Computed values

CsSi (P-43n) by r2SCAN+rVV10 => total magnetic moment per atom 0.0 μB per atom
Mg8Mo15O56Pt (P1) by DFT-HSE06 (remark: the magnetic order is undecided) => total magnetic moment per atom 0.0 μB per atom
CaY8Mn7O24 (P-1) by r2SCANh => total magnetic moment per atom 0.7 μB per atom
BiLa3Pt8 (R3m) by DFT-r2SCAN => total magnetic moment per atom 0.0 μB per atom
CuAmO2 (R-3m) by DFT-r2SCAN => total magnetic moment per atom 0.0 μB per atom
CeSe3Tb (R3c) by DFT-r2SCAN (remark: 4f moments left out) => total magnetic moment per atom 0.0 μB per atom
CaN4Y4 (P2/m) by DFT-PBEsol (remark: the magnetic order is undecided) => total magnetic moment per atom 0.1 μB per atom
KY2AuO5 (P4/mbm) by DFT-r2SCAN => total magnetic moment per atom 0.0 μB per atom
Cs2O3W (Immm) by r2SCAN+rVV10 (remark: the magnetic order is undecided) => total magnetic moment per atom 0.1 μB per atom
Sc2Zr3MoN6 (C2/m) by DFT-PBEsol => total magnetic moment per atom 0.0 μB per atom
AlAuLi2 (F-43m) by DFT-r2SCAN => total magnetic moment per atom 0.0 μB per atom
GeO3Tl2 (C2/c) by DFT-HSE06 => total magnetic moment per atom 0.0 μB per atom
HfN2TeTh (Pmmm) by DFT-r2SCAN => total magnetic moment per atom 0.0 μB per atom
alpha-Fe2O3 by r2SCAN+U+rVV10 => total magnetic moment per atom 0.0 μB per atom [expt.: saturation moment per atom = 0.002 μB (α (hematite), in a saturating field, along perpendicular to [111], weak ferromagnetic moment of canted antiferromagnet)]
GaGeSe4 (I-42m) by r2SCAN+rVV10 => total magnetic moment per atom 0.0 μB per atom
MgAl2SnN4 (I-4) by DFT-r2SCAN => total magnetic moment per atom 0.0 μB per atom
Mg7O11Th2 (P4/nmm) by r2SCAN+U => total magnetic moment per atom 0.0 μB per atom
BeGaPSe (Pmn2_1) by DFT-HSE06 => total magnetic moment per atom 0.0 μB per atom
Hf2Li2N4Sr (R-3m) by DFT-r2SCAN => total magnetic moment per atom 0.0 μB per atom
CuGaHfS4 (P4122) by DFT-r2SCAN => total magnetic moment per atom 0.0 μB per atom
As2Ru2Sr (I4/mmm) by DFT-HSE06 => total magnetic moment per atom 0.0 μB per atom
Tl3LuInAlCl18 (P21212) by r2SCAN+rVV10 => total magnetic moment per atom 0.0 μB per atom
Ag5Cd8In8Li3S24 (P2) by DFT-r2SCAN => total magnetic moment per atom 0.0 μB per atom
LaSi2 (P6/mmm) by DFT-r2SCAN => total magnetic moment per atom 0.0 μB per atom